{"formula": "Fe5PtPd2Ni2", "sg": "P4mm", "case": "Pb substituting for Pd (site 1 of 2), 12.5% Pb", "xc": "r²SCAN", "density of states within about 0.4 eV of the Fermi level [states/eV per atom]": 0.668, "spin polarisation near the Fermi level [%]": -57.44, "net spin moment of the cell [μB]": 70.29, "largest spin moment on one atom [μB]": 3.220}
{"formula": "BaMg2AuSi", "sg": "Fmm2, #42", "xc": "r²SCAN", "density of states within about 0.4 eV of the Fermi level [states/eV per atom]": 0.399}
{"formula": "Al4N2PSb", "sg": "Amm2, #38", "xc": "GGA-PBEsol", "density of states within about 0.4 eV of the Fermi level [states/eV per atom]": 0.275}
{"formula": "Sr2ScPt4Zn3", "sg": "P-4m2, #115", "case": "v_Sc^0, cell size N_atoms = 40", "xc": "r²SCAN", "density of states within about 0.4 eV of the Fermi level [states/eV per atom]": 0.367}
{"formula": "TiRuAgAl", "sg": "I-4m2, #119", "case": "Ru_Ag^0, cell size N_atoms = 36", "xc": "rev-vdW-DF2", "density of states within about 0.4 eV of the Fermi level [states/eV per atom]": 0.576}
{"formula": "MgTi5Ni6", "sg": "C2/m, #12", "case": "Ag_Ti (site 2 of 3), 1/10 substitution", "xc": "r²SCAN+rVV10", "density of states within about 0.4 eV of the Fermi level [states/eV per atom]": 0.823}
{"formula": "NiVO4", "sg": "C2/m", "xc": "GGA-PBEsol", "density of states within about 0.4 eV of the Fermi level [states/eV per atom]": 0.366, "spin polarisation near the Fermi level [%]": 27.72, "largest spin moment on one atom [μB]": 0.388}
{"formula": "Sb4Se3", "sg": "C2/m, #12", "xc": "HSE06+D3(BJ)", "density of states within about 0.4 eV of the Fermi level [states/eV per atom]": 0.087}
{"formula": "Sr2Pt4NiSi3", "sg": "P-4m2", "case": "Ga substituting for Si (5-fold site), 1 in 12", "xc": "GGA-PBEsol", "density of states within about 0.4 eV of the Fermi level [states/eV per atom]": 0.679}
{"formula": "LaGaAl", "sg": "P63/mmc, #194", "case": "Si_Al, 1/8 substitution", "xc": "r²SCAN", "density of states within about 0.4 eV of the Fermi level [states/eV per atom]": 0.497}
{"formula": "Y3Ir2Pd", "sg": "Cmmm, #65", "xc": "GGA-PBEsol", "density of states within about 0.4 eV of the Fermi level [states/eV per atom]": 0.458}
{"formula": "Si4C3Ge", "sg": "Pmm2", "xc": "LDA+SOC", "density of states within about 0.4 eV of the Fermi level [states/eV per atom]": 0.110}
{"formula": "Mg2Fe3P", "sg": "R-3m, #166", "case": "In_Mg, x_In = 25%", "xc": "WC", "remark": "not the ground state", "density of states within about 0.4 eV of the Fermi level [states/eV per atom]": 0.706, "spin polarisation near the Fermi level [%]": -39.97, "net spin moment of the cell [μB]": 9.1, "largest spin moment on one atom [μB]": 1.617}
{"formula": "SrMgIrGe2", "sg": "I-4m2, #119", "case": "Sb_Ge, 1/10 substitution", "xc": "r²SCAN", "density of states within about 0.4 eV of the Fermi level [states/eV per atom]": 0.504}
{"formula": "Ta2CrFe", "sg": "Fm-3m", "case": "neutral Cr vacancy, 32-atom cell", "xc": "GGA-PBEsol", "density of states within about 0.4 eV of the Fermi level [states/eV per atom]": 0.678}
{"formula": "LaPd2Al2", "sg": "P4/nmm, #129", "case": "Ag_Pd (4-fold site), 1/16 substitution", "xc": "HISS", "density of states within about 0.4 eV of the Fermi level [states/eV per atom]": 0.573}